Calculated properties

Crystal	Method	Remark	Thermochemical onset at 0 K [eV]
the gas-phase dissociative ionization e⁻ + Pt(CO)2(OH2) → Pt(CO)2⁺ + H2O + 2 e⁻	CCSD(T)//ωB97X-D3(BJ)	not checked against measurements	9.12